{"formula": "amorphous In-Ga-Zn-O (In:Ga:Zn = 1:4:1)", "case": "Zn atom (bonded to 5 O; 3.93 Å from the defect) at interstitial H (charge +1; as a hydroxyl; nearest metals Zn at 2.5 Å, Ga at 2.5 Å, Ga at 2.6 Å, Zn at 2.6 Å and Ga at 2.7 Å)", "xc": "DFT (r2SCAN)", "remark": "such values missed their lab check; a learned potential made the glass", "QCC C_Q for Zn-67 [MHz]": -27.9, "electric field gradient asymmetry parameter": 0.74}